Calculated properties

Within MACE-MPA-0+D3(BJ) (machine-learned potential), MgAg$_2$GeS$_4$ (Aem2) is found to have a volume of 22.0 Å3/atom.
Ge2SbInTe5 (P3m1) (-1.2% biaxial strain in the (0001) plane) was studied in r2SCAN+rVV10, where its volume equals 29.3 Å3/atom.
TaScC$_2$ (P6$_3$/mmc) ((11$\bar{2}$0) biaxial strain, ε = +1%) was studied in PBE, where its volume equals 11.9 Å3/atom.
Within r2SCAN+rVV10, Bi$_2$SnHg (R3m) is found to have a volume of 37.8 Å3/atom.